| formula | space group | case | functional | result |
|---|---|---|---|---|
| K2NiP2 | Cmcm | - | PBE | ρ 2.63 g/cm^3; cohesive energy (E_coh) 3.18 eV/atom |
| LiNiRhCl6 | R3 | element: Li | r2SCAN | average lithium binding energy Eb 4.30 eV/atom; average voltage for full Li extraction 4.30 V; volume change upon lithium uptake relative to the lithium-free structure 7.6 %; decomposition energy after full lithium extraction (negative if stable) 25 meV per atom; V_avg for complete Li removal 4.30 V |
| monoclinic Co3 Cr1 I8 | Cc | - | r²SCAN+U+rVV10 | atomic volume 31.8 Å³ per atom |
| MgSn2WO6 | R3m | - | r²SCAN+rVV10 | atomic volume 12.9 Å³ per atom |